Formula; Symmetry; Case; Functional; Remark; Result
a Si dangling bond (backed by three Si) with added H near the interface of HfO2 on Si(001); -; 0.7 Å into the Si from interface 2, the lower (001) face of Si against HfO2; DFT (r2SCAN); "one site in one model; a lower structure may be missing; the same calculation in HSE06 missed its lab check"; energy of the passivation reaction with respect to free H2 molecules, for a Fermi level at the center of the Si bandgap (negative values exothermic) -0.58 eV
CHCO* dissociation into CH* and CO* on W(110); -; -; r2SCAN+rVV10//rev-vdW-DF2; the same calculation in rev-vdW-DF2 missed its lab check; forward activation barrier from the adsorbed reactant 0.83 eV
ZB Al0.67Sc0.33N containing 16.7% lutetium (cation basis); -; 0 GPa, Al24Sc16Lu8N48 quasirandom supercell, single configuration; r2SCAN+rVV10; not checked against measurements; unit-cell edge length a 4.650 Å
bond cleavage in CH2CH* yielding CH2C* and H* on the Mo/N-terminated (001) facet of β-phase Mo2N; -; -; RPBE//rev-vdW-DF2; not checked against measurements; energy of reaction with all species adsorbed separately -0.62 eV
a-Si3N4 with 4.3 NH2/nm² and 4.3 NH/nm²; -; reaction NH2* + PhSH → SPh* + NH3 (PhSH = benzenethiol), supercell area of 1.16 nm²; rev-vdW-DF2//r2SCAN+rVV10; "r2SCAN+rVV10 missed its lab check on barriers; a lower path may exist; its edge-sharing tetrahedra may be unusually reactive; one patch of a glass that a learned potential made; the slab has a lower form"; "barrier height measured from the adsorbed state 0.89 eV; transition-state energy relative to the separated reactants 0.13 eV"
cubic diamond (carbon); -; S on a lattice site, charge state +1, 1 unpaired electron, free-carrier scattering neglected, defect concentration 1 × 10²⁰ cm⁻³; r2SCAN + T-matrix and Boltzmann transport; "this method missed its lab check on dopants that give free carriers; leaves out scattering by the defect's spin or reorientation"; "LTC at 300 K with the defect modelled solely by its mass difference ΔM 944 W m-1 K-1; lattice thermal conductivity κ_L at 300 K including only the force-constant perturbation of the defect 703 W m-1 K-1"
amorphous InGaZnO_x (In/Ga/Zn molar ratio 4/1/1); -; "O atom (bonded to 2 In and 1 Ga; 3.55 Å from the defect) at an O vacancy holding two H (charge +2; as one H on metal and a hydroxyl; the missing O was bonded to 4 In; nearest metals In at 2.1 Å, In at 2.2 Å, In at 2.3 Å, In at 2.7 Å and In at 3.6 Å)"; HSE06 on r2SCAN geometries; "such values missed their lab check; a learned potential made the glass; includes a lasting rearrangement of the glass"; NQCC C_Q for ¹⁷O 5.79 MHz
wurtzite AlN; P63mc; Li on Al's site, charge -2, atom: Al with 4 N at 1.81 to 1.91 Å, 3.1 Å from the defect; r2SCAN ΔSCF; such values missed their lab check, which had only other elements; "Al 2p core-level shift (CLS) referenced to the ideal bulk crystal -1.22 eV; initial-state Al 2p binding-energy shift with respect to the pristine crystal -1.21 eV; screening contribution to the Al 2p binding-energy shift with respect to the pristine crystal -0.01 eV"
amorphous indium-gallium oxide (1:2 In:Ga); -; "In atom (neighbours O at 2.05, 2.16, 2.23, 2.28, 2.29, 2.33 and 2.56 Å; nearest metal Ga at 3.03 Å), no defects, quench #1"; HSE06 ΔSCF on r2SCAN geometries; "not checked against measurements; a learned potential made the glass"; In 3d binding energy relative to the average for indium in the defect-free film -0.13 eV
removal of one neutral chlorine atom from gaseous YCl2I⁻ to leave YClI⁻; -; -; ωB97M-V//ωB97X-D3(BJ); not checked against measurements; E_diss at 0 K 5.23 eV
methyl-terminated amorphous SiO2 with residual OH (2.8 Si-CH3 and 1.4 OH per nm²), a model of SiOCH; -; reaction OH* + AcOH → OAc* + H2O (AcOH = acetic acid), supercell area of 1.45 nm²; r2SCAN+rVV10; "this method missed its lab check on barriers; one patch of a glass that a learned potential made; the slab may have a lower form"; transition-state energy relative to the separated reactants -0.02 eV
amorphous InGaZnO4 (cooled at 3 K/ps); -; "In atom (with a share of the trapped electrons; neighbours O at 2.14, 2.19, 2.26 and 2.43 Å; nearest metal Ga at 2.67 Å; 2.54 Å from the defect) at interstitial H (charge -1; as a hydroxyl; nearest metals Ga at 2.4 Å, In at 2.5 Å, Zn at 2.6 Å, In at 2.6 Å and Ga at 3.5 Å)"; HSE06 on r2SCAN geometries; "such values missed their lab check, which had only other elements; a learned potential made the glass; metals trap two of the electrons, and in HSE06 such forms are almost never as stable as charge +1; includes a lasting rearrangement of the glass"; "¹¹⁵In NMR quadrupolar coupling parameter C_Q -373 MHz; asymmetry η_Q of the quadrupole coupling tensor 0.52"